[transition-state theory on optB88-vdW//r2SCAN+rVV10 (no better than guessing on published processes)] bare Cu(111) versus amorphous Si2N2O with 1.7 NH2, 3.4 OH and 3.4 NH per nm², initial uptake of HfCl4 after the inhibitor (dimethylamino)trimethylsilane (100 Pa; a layer with a one-molecule gap in each cell wherever it stays), precursor at 10 Pa (remark: r2SCAN+rVV10 missed its lab check on sticking probabilities; first steps on ideal surfaces, not a film's selectivity; one patch of a glass that a learned potential made; the limits are for a further step that takes 1 s or no time; the slab has a lower form; this approach missed its lab check on selectivity): lower limit of log10 of the uptake rate on Cu(111) over that on Si2N2O (150 °C) = -7.9, lower limit of log10 of the uptake rate on Cu(111) over that on Si2N2O (250 °C) = -8.9, lower limit of log10 of the uptake rate on Cu(111) over that on Si2N2O (350 °C) = -9.4, upper limit of log10 of the uptake rate on Cu(111) over that on Si2N2O (150 °C) = 0.1, upper limit of log10 of the uptake rate on Cu(111) over that on Si2N2O (250 °C) = 0.7, upper limit of log10 of the uptake rate on Cu(111) over that on Si2N2O (350 °C) = 1.2